Computed values

Within r2SCAN, Ba₄Au₃Sn [Pmm2, orthorhombic] is found to have an avg. Bader charge (Ba) of 1.19 e, an avg. Bader charge (Au) of -1.22 e and an avg. Bader charge (Sn) of -1.11 e.